Calculated properties

Q: What does PBE give for RbMgP in P4/nmm?
A: The cell volume per atom is 27 Å³/atom.